{"compound": "interstitial H in amorphous In-Ga-Zn oxide (In:Ga:Zn = 10:1:1)", "system": "177-atom sample no. 2, Fermi level at the conduction band minimum, against ½H2", "method": "HSE06 (relaxed in HSE06)", "remark": "a learned potential made the glass; not checked against measurements; includes a lasting rearrangement of the glass", "lowest formation energy over all sites for a hydroxyl next to two trapped electrons at charge -1 [eV]": 0.76}
{"compound": "hydrogen interstitial (H_i) in amorphous Ga-Zn oxide with Ga:Zn = 1:1", "system": "realization no. 3 of the 162-atom cell, electron chemical potential at the CBM, atomic reference ½H2", "method": "DFT-HSE06", "remark": "a learned potential made the glass; not checked against measurements", "formation energy at the most stable site in charge state +1 [eV]": -0.52, "formation energy at the most stable site in charge state -1 (hydride only at charge -1) [eV]": -0.39}
{"compound": "interstitial H in amorphous In-Zn oxide (In:Zn = 1:5)", "system": "150-atom sample no. 3, Fermi level at the conduction band minimum, against ½H2", "method": "DFT-HSE06", "remark": "a learned potential made the glass; not checked against measurements", "formation energy at the most stable site in charge state +1 [eV]": -1.13, "formation energy at the most stable site in charge state -1 (hydride only at charge -1) [eV]": 0.23}
{"compound": "hydrogen interstitial (H_i) in amorphous In-Ga oxide with In:Ga = 2:1", "system": "realization no. 2 of the 180-atom cell, electron chemical potential at the CBM, atomic reference ½H2", "method": "DFT-HSE06", "remark": "a learned potential made the glass; not checked against measurements; includes a lasting rearrangement of the glass", "lowest formation energy over all sites for a hydroxyl next to two trapped electrons at charge -1 [eV]": 0.63}
{"compound": "H_i in a-In-Ga-Zn-O (In:Ga:Zn = 1:2:1)", "system": "realization no. 2 of the 171-atom cell, electron chemical potential at the CBM, atomic reference ½H2", "method": "HSE06 (relaxed in HSE06)", "remark": "a learned potential made the glass; not checked against measurements; includes a lasting rearrangement of the glass", "lowest formation energy over all sites for a hydroxyl next to two trapped electrons at charge -1 [eV]": -0.14}
{"compound": "H_i in a-In-Ga-Zn-O (In:Ga:Zn = 1:3:2)", "system": "realization no. 2 of the 168-atom cell, electron chemical potential at the CBM, atomic reference ½H2", "method": "HISS", "remark": "a learned potential made the glass; not checked against measurements; includes a lasting rearrangement of the glass", "lowest formation energy over all sites for a hydroxyl next to two trapped electrons at charge -1 [eV]": 0.03}
{"compound": "interstitial H in amorphous Ga-Zn oxide (Ga:Zn = 1:5)", "system": "150-atom sample no. 1, Fermi level at the conduction band minimum, against ½H2", "method": "DD-PBE0", "remark": "a learned potential made the glass; not checked against measurements", "formation energy at the most stable site in charge state +1 [eV]": -0.46, "formation energy at the most stable site in charge state -1 (hydride only at charge -1) [eV]": -0.45}
{"compound": "H_i in a-In-Ga-Zn-O (In:Ga:Zn = 4:2:3)", "system": "realization no. 2 of the 168-atom cell, electron chemical potential at the CBM, atomic reference ½H2", "method": "DFT-HSE06", "remark": "a learned potential made the glass; not checked against measurements", "formation energy at the most stable site in charge state +1 [eV]": -1.40, "formation energy at the most stable site in charge state -1 (hydride only at charge -1) [eV]": 0.50, "lowest formation energy over all sites for a hydroxyl next to two trapped electrons at charge -1 [eV]": 0.32}